hexagonal C2MoSi [No. 186] | DFT-PBEsol | bulk modulus B 224 GPa
rhombohedral CdSSe3Zn3 [No. 160] | DFT (LDA) | bulk modulus B 71 GPa
In3P2As [I-4m2] | GFN1-xTB (tight binding) | bulk modulus B 62 GPa
tetragonal Cd2S3Zn [No. 119] | SevenNet-l3i5 (machine-learned potential) | bulk modulus B 59 GPa